First-principles data

With harmonic transition-state theory on optB88-vdW//rev-vdW-DF2, we obtain for the reaction CH3C(C)CH* → CH3CC* + CH* on Al-terminated RuAl(100) (remark: the same calculation in rev-vdW-DF2 missed its lab check on barriers) a log10 k_f(200 °C) in s⁻¹ of -5.0, a log10 k_f(300 °C) in s⁻¹ of -1.7, a log10 k_f(400 °C) in s⁻¹ of 0.6 and a common logarithm of the rate constant of the back reaction in s⁻¹ per site, at 300 °C and unit coverages of 5.6.
With r²SCAN-D4//ωB97X-D3(BJ), we obtain for gaseous InBr3(PMe3) (name: tribromo(trimethylphosphine)indium) (remark: not checked against measurements) an ionization energy without geometry relaxation of 8.83 eV, an adiabatic ionization energy (cation is a weakly bound complex of fragments) of 8.53 eV, an AEA of 1.55 eV and an E(neutral) − E(anion) at the anion's equilibrium geometry of 2.63 eV.
Calculations on gaseous YMe2(OH)⁺ (doublet, cation of: hydroxodimethylyttrium) with ωB97X-D3(BJ) yield a zero-point energy of 2.145 eV.
Calculations on the reaction O-[C3H9Si]* + HfCp(OMe)3 → O-Hf(C5H5)(OMe)2* + [C3H9Si]OMe (HfCp(OMe)3 = (cyclopentadienyl)trimethoxohafnium) at a full inhibitor layer of (dimethylamino)trimethylsilane (bound by SiMe3(NMe2) + H* → SiC3H9* + C2H7N; 2.8 per nm²), less one molecule per cell, on amorphous SiO2 film surface with an areal OH density of 4.1/nm² (1.45 nm² cell, gas at 10 Pa) with transition-state theory on rev-vdW-DF2//r²SCAN+rVV10 (remark: not checked against measurements; an unconfirmed saddle; one patch of a glass that a learned potential made; the separated products may be too high; the slab has a lower form; with estimated vibrations) yield a log₁₀ of the net reaction rate per surface site (s⁻¹) at 150 °C, side reactions ignored of -21.2, a log₁₀ of the net reaction rate per surface site (s⁻¹) at 250 °C, side reactions ignored of -18.2 and a log₁₀ of the net reaction rate per surface site (s⁻¹) at 350 °C, side reactions ignored of -16.1.
With RPBE//r²SCAN+rVV10, we obtain for the reaction Hf* + F* + H2(g) → HfH* + HF(g) at the added Hf atom (originally bonded to 6 F) on HfF4(100) with one added HfF4 unit (1.52 nm² cell) (remark: not checked against measurements) a reaction energy of the ligand's uptake of 2.35 eV.
Calculations on the gas-phase reaction TaMe2 → TaMe + Me with a collision-limit estimate on ωB97M-V//PBE0-D3(BJ) (remark: not checked against measurements; a ground state's spin is unsure) yield a common logarithm of an upper bound on the high-pressure-limit rate constant in s⁻¹ at 200 °C of -15.7, a common logarithm of an upper bound on the high-pressure-limit rate constant in s⁻¹ at 300 °C of -10.1 and a common logarithm of an upper bound on the high-pressure-limit rate constant in s⁻¹ at 400 °C of -6.1.
Calculations on the gas-phase dissociative electron attachment e⁻ + GaMeI → GaI + CH3⁻ with B2GP-PLYP-D3(BJ)//ωB97X-D3(BJ) (remark: not checked against measurements) yield a reaction threshold energy from thermochemistry at 0 K of 0.95 eV.
Calculations on RuO(CH2CHCHCH2) adsorbed on Ru(10-11) with r²SCAN+rVV10//rev-vdW-DF2 (remark: the same calculation in rev-vdW-DF2 missed its lab check) yield an E_f (vs. Ru(s), CH4(g), H2O(g), H2(g)) of 2.67 eV.